1. F-43m GaAs with [Ge_As] = 1.4×10²¹ cm⁻³ (6.25% of As sites), neutral dopants in a periodic supercell, undoped r2SCAN lattice parameters, without SOC: TASK on r2SCAN geometries (remark: not checked against measurements) number of free holes per dopant 1